ErOH (F-43m)
functional: PBEsol
remark: without LO-TO splitting
maximum zone-center phonon frequency (no LO-TO splitting): 1049 cm^-1

Cs4CdZnSi2 (C2/m)
functional: MACE-MPA-0 (machine-learned potential)
lowest ω_opt(Γ) (< 0 if imaginary): 29.01 cm^-1

Ti4Mg3 (I4/mmm)
functional: MACE-MPA-0 (machine-learned potential)
elastic stiffness coefficient c44: 47.40 GPa
VRH Poisson's ratio: 0.331
longitudinal sound velocity v_l (polycrystalline): 5.651 km s⁻¹
S-wave velocity of the polycrystalline material: 2.842 km s⁻¹
elastic Debye temperature θ_D: 354.9 K

MoCuAl2 (P4/mmm)
functional: rSCAN
average volume per atom: 13.9 A^3/atom

C4H3N3 (Pc), +1.5% uniaxial strain along [001]
functional: rVV10
strain energy: 0.418 meV per atom
σ (uniaxial, tension positive): 0.833 GPa

LaCuSTe (R-3m)
functional: HSE06
calculated smallest direct gap: 1.672 eV

Cs2PbO2 (P-1)
functional: r²SCAN0
calculated bandgap energy: 3.59 eV

CdAlInS2Te2 (C2)
functional: HSE06@PBE
calculated smallest direct gap: 1.868 eV

Ge3AsO4F3 (R3), at 2 GPa
functional: MACE-MPA-0 (machine-learned potential)
average volume per atom: 15.6 A^3/atom

CrS (P63/mmc)
functional: PBEsol+SOC
remark: not the ground state
maximum spin magnetic moment on a single atom: 2.262 Bohr magnetons
highest atom-resolved orbital moment m_L in absolute value: 0.007 Bohr magnetons
observed: CrS (monoclinic, C2/c): ordered moment = 3.4 μB (for Cr, neutron diffraction)

Ir3Mg4 (R-3m)
functional: PET-OMat-S (machine-learned potential)
remark: doubtful: it relaxed to a cell whose proportions differ from the given one's by over 8%
elastic stiffness coefficient c11: 163.4 GPa
elastic stiffness coefficient c12: 109.5 GPa
elastic stiffness coefficient c13: 64.51 GPa
elastic stiffness coefficient c33: 154.0 GPa
elastic stiffness coefficient c44: 14.22 GPa

Ti4IrNi3 (R-3m)
functional: WC
near-Fermi-level density of states (DOS, window half-width ≈ 0.2 eV): 1.259 states/eV per atom

HgMnSeTe (P3m1)
functional: SOGGA
E_form: -0.02 eV per atom

Mn2Au4Ag3 (C2/m)
functional: PBEsol
net magnetization: 0.93 μ_B/atom

GaFe (P4/mmm), on the lattice of PtFe
functional: r2SCAN
calculated bandgap energy: 0.00 eV

Na2AuGaF6 (C2/m), -1% biaxial strain in the (100) plane
functional: r2SCAN
CBM effective mass: 0.86 m_e

Rb2BaSn2Se4 (C2/m)
functional: PET-OMat-S (machine-learned potential)
average volume per atom: 36.2 A^3/atom

NbV2Ge2Si4 (Fmm2)
functional: r2SCAN
elastic Debye temperature θ_D: 631.7 K

VZnGa2 (I-4m2), -1.2% uniaxial strain along [001]
functional: LDA
average volume per atom: 13.6 A^3/atom

BaOsF6 (R-3m), at 2.5 GPa
functional: HSE06
lattice parameter along the a axis: 7.467 Å
unit cell dimension c: 7.186 Å
theoretical density: 6.338 g/cm³
average nearest-neighbor distance: 2.039 Å
d_min(Ba–first shell): 2.768 Å
longest Ba bond length in the first coordination shell: 2.877 Å

BaRhO6Br (P312)
functional: r2SCAN
isotropic shear modulus μ (Hill approximation): 43.23 GPa
isotropic Young's modulus in the Voigt–Reuss–Hill (VRH) scheme: 113.7 GPa
elastic stiffness coefficient c11: 205.6 GPa
elastic stiffness coefficient c12: 101.0 GPa
elastic stiffness coefficient c13: 52.31 GPa
elastic stiffness coefficient c33: 135.8 GPa

BaCe4Y4 (I4/mmm)
functional: PBEsol
theoretical density: 6.452 g/cm³
average nearest-neighbor distance: 3.290 Å
lattice parameter along the a axis: 10.49 Å
unit cell dimension c: 4.926 Å
mean distance between the cerium site and the 12 closest atoms: 3.442 Å

FeCo3Si2 (Cm), Cm order with 38% unlike pairs
functional: PET-OMat-S (machine-learned potential)
average volume per atom: 10.8 A^3/atom

Mg3Nb2O8 (C2/m)
functional: HSE06
E_form: -2.86 eV per atom

As2NbTe3 (P-3m1)
functional: MS0
near-Fermi-level density of states (DOS, window half-width ≈ 0.4 eV): 0.487 states/eV per atom

CaCdOS (P63mc)
functional: PBEsol+D3(BJ)
bulk modulus B_0: 79 GPa

Hf3AlN (Cmcm)
functional: r2SCAN
near-Fermi-level density of states (DOS, window half-width ≈ 0.2 eV): 0.449 states/eV per atom
isotropic shear modulus μ (Hill approximation): 107.8 GPa
isotropic Young's modulus in the Voigt–Reuss–Hill (VRH) scheme: 264.9 GPa
VRH Poisson's ratio: 0.229
longitudinal sound velocity v_l (polycrystalline): 5.157 km s⁻¹
S-wave velocity of the polycrystalline material: 3.059 km s⁻¹
observed: Hf3AlN (phase not stated): shear modulus = 100 GPa (ceramic), Young's modulus = 246 GPa (ceramic)

C2Br3N (Cmc21), at 3 GPa
functional: HSE06+D3
calculated bandgap energy: 3.80 eV

Au3AsO6 (Cmmm)
functional: r2SCAN
theoretical density: 9.775 g/cm³
average nearest-neighbor distance: 2.061 Å
lattice parameter along the a axis: 7.009 Å
lattice constant b: 10.33 Å
unit cell dimension c: 3.575 Å
mean distance between the arsenic site and the 8 closest atoms: 2.354 Å

CaSnI4 (C2/m)
functional: LDA
calculated bandgap energy: 1.93 eV

cubic V3Si, +0.75% shear strain between [110] and [001]
functional: r2SCAN
near-Fermi-level density of states (DOS, window half-width ≈ 0.2 eV): 1.435 states/eV per atom
strain energy: 0.097 meV per atom
shearing stress (τ): 0.432 GPa

Co7Ni2Cu (P3m1)
functional: PBEsol+DMFT
highest long-lived on-site d-electron moment in the paramagnetic (PM) phase: 0.818 Bohr magnetons
largest unscreened (instantaneous) d-shell local moment: 1.627 Bohr magnetons
quasiparticle mass enhancement: 2.207